DFT results

InGa3Sb17 (P3m1, no. 156)
functional: r2SCAN+rVV10
mean atomic volume: 30 Å^3/atom

CrSi2O7 (C2, no. 5)
functional: DFT-r2SCAN
mean atomic volume: 15 Å^3/atom